Simulation summary

crystal, method, remark, result
gas-phase reaction TeH(SiH3) → TeH + SiH3, PBE0-D3(BJ), -, Te-Si distance to the leaving ligand in the reactant 2.495 Å; total Wiberg-Mayer bond order to the leaving ligand 1.04; relaxed force constant of the bond that breaks 167 N/m; Bader charge on the leaving ligand in the reactant 0.45 e; electronic dissociation energy to unrelaxed fragments 292 kJ/mol
the gas-phase dissociative ionization e⁻ + HfOCl → HfCl⁺ + O + 2 e⁻, B2GP-PLYP-D3(BJ)//ωB97X-D3(BJ), not checked against measurements, thermochemical threshold energy at 0 K 14.63 eV